{"compound": "CuRh2Ge", "space_group": "P4/mmm, No. 123", "method": "r2SCAN", "Vzz(Rh) [×10²¹ V/m²]": -6.78, "EFG asymmetry (Rh)": 0.68, "Vzz(Cu) [×10²¹ V/m²]": -3.13, "EFG asymmetry (Cu)": 0.00, "unsigned quadrupole coupling constant (QCC) of Cu [MHz]": 16.7, "Cu NQR frequency ν_NQR (highest line) [MHz]": 8.33}
{"compound": "LuPb4Sb3O13", "space_group": "R3m, No. 160", "method": "r2SCAN", "theoretical VBM–CBM gap [eV]": 1.8}
{"compound": "CrNbHf", "space_group": "Imma, No. 74", "method": "r2SCAN", "electronic density of states N(EF) with SO coupling [per eV per atom]": 0.84, "cohesive energy with SOC [eV/atom]": 5.21}
{"compound": "Nb8Fe3MnO24", "space_group": "P1, No. 1", "method": "r²SCAN+U", "O 2p orbital occupancy per atom": 4.9, "occupied O 2p band center relative to the valence band maximum [eV]": -4.26}